Simulation summary

GFN1-xTB (tight binding) predicts that NbSSe (P-3m1) has a density of electronic states g(E) within roughly 0.2 eV on either side of the Fermi level of 1.445 states/eV per atom.

r²SCAN+D3(BJ) predicts that a sheet of As2Te3 (-0.8% biaxial strain in its plane) has a conduction band minimum below the vacuum level of 3.96 eV.

DFT (PBEsol) predicts that Au2O3 (Fdd2) (+2.4% uniaxial strain along [001]) has a computed band gap Eg of 0.90 eV.

r2SCAN meta-GGA gives B3Al2Sb5 (C2, monoclinic) an electron effective mass of 0.30 m0.

DFT (PBEsol) gives Au6Cs4S5 (P31m, trigonal) (under biaxial strain of +3% in the (0001) plane) an electron effective mass of 0.82 m0.

WC gives Zr2Mo3N5 (R-3m, rhombohedral) a computed band gap Eg of 0.00 eV.

DFT (PBE) gives Na2Rb3Br5 (I4/mmm, tetragonal) (external pressure of 4 GPa) a volumetric strain of -17.77 %.

r2SCAN meta-GGA predicts that In3AlP4 (P-43m) (+2.4% biaxial strain in the (001) plane) has a mass density of 4.142 g/cm^3, an average nearest-neighbor distance of 2.471 Å, a shortest P nearest-neighbour distance of 2.413 Å, a d_max from P to its first coordination shell of 2.570 Å and a relative change in the (001) interplanar spacing of -2.625 %.

r2SCAN meta-GGA gives YGaN2 (Cm, monoclinic) a computed band gap Eg of 1.55 eV.

DFT-LDA predicts that Au2CaSe4 (I41/a, tetragonal) has a mass density of 7.870 g/cm^3, an average nearest-neighbor distance of 2.525 Å, an a-axis lattice constant of 7.151 Å, a cell length c of 12.38 Å and a mean bond length between the Ca site and its 8 nearest neighbours of 2.984 Å.

DFT (PBEsol) gives ZrSiC2 (P3m1) a mh* (harmonic average over directions) of 0.712 m0.

PBEsol+D3 predicts that orthorhombic SiSe2 (Ibam, orthorhombic) (remark: doubtful: it relaxed to a cell whose proportions differ from the given one's by over 8%) has an electron effective mass of 0.48 m0.